Simulation summary

According to r²SCAN + spin-orbit coupling, orthorhombic Al1 Cs1 Rb2 Sb2 in Ibam, #72 has a magnitude of the valence-band spin splitting of 0.00 meV, a coefficient α of the SOC-induced valence-band spin splitting of 0.00 eV Å, a spin-splitting energy ΔE (CB) of 0.00 meV and a spin-splitting parameter α of the conduction band of 0.00 eV Å.
According to r²SCAN shifted to the HSE06 gap, monoclinic Dy1 F7 Hf1 in P21, #4 has a refractive index at 589 nm in a direction 6° from the a axis of 1.47, a n_b(589 nm) of 1.48 and a refractive index at 589 nm for light polarized nearly perpendicular to the ab plane of 1.48.